* MoSr₂O₅ [P1]: HSE06 theoretical band gap 3.50 eV
* thiospinel magnesium thiochromite: r2SCAN+rVV10 bulk modulus 91 GPa
* CeRhGe [Pnma]: r2SCAN shear modulus 52 GPa, Young's modulus 133 GPa
* fluorite cerium(IV) oxide: r2SCAN formation energy -3.72 eV/atom [measured: formation enthalpy -1088.7 kJ/mol (cerianite, 298.15 K)]
* Pd₂Te₃ [R-3m]: optB86b-vdW magnetic moment 0.00 μB/atom
* MoHfP [P-62m]: r2SCAN magnetic moment 0.00 μB/atom
* Co₂Sc₃Ge₃ [Cmcm]: PBEsol+DMFT at 600 K with a fixed double counting, paramagnetic paramagnet's gap by DMFT 0.0 eV, mass enhancement by DMFT 1.30, electronic heat capacity coefficient γ by DMFT, per formula unit 15.3 mJ/(mol K²), largest instantaneous local moment along one axis by DMFT 1.42 μB, paramagnet's largest lasting local moment along one axis by DMFT 0.20 μB
* Ti₂Zr₃Si₃ (10-10) surface [P6₃/mcm]: r2SCAN surface energy 2.19 J/m2
* Sc₂CaO [R-3m]: r2SCAN bulk modulus 62 GPa
* RuLaGe₃ [I4mm]: r2SCAN volume 19.9 Å³/atom
* alpha-NaAlO2 [R-3m]: HSE06 theoretical least direct gap 6.86 eV
* Ga₂CoFe₅ [Pbam]: PBEsol density 8.55 g/cm³, energy above competing phases 31 meV/atom, states at Fermi level 0.62 per eV per atom
* thallium tantalum selenide (Tl₃TaSe₄) [I-43m]: r2SCAN+rVV10 bulk modulus 26 GPa
* Co₂KSe₂ [I4/mmm], spin-unpolarized: r2SCAN density 5.49 g/cm³, cohesive energy 3.50 eV/atom, states at Fermi level 0.65 per eV per atom
* GaCdPS [R3m]: AFQMC on cohesion (against r2SCAN) correction by AFQMC to the cohesive energy 0.09 eV per atom
* Hg2SiSe2S2 [C2], reaction: uptake_O2: the RPA on a reaction (on r2SCAN's orbitals) energy given off on taking up O2 by the RPA 7.36 eV per molecule